Calculated properties

Calculations on Ti₅Cr₂N₇ [No. 12] (C2/m site ordering, fraction of unlike pairs = 48%) with r²SCAN (remark: doubtful: it includes the strain energy of another functional's geometry) yield an energy per atom referenced to the C2/m-ordered phase with 38% unlike pairs of -5.127 meV/atom.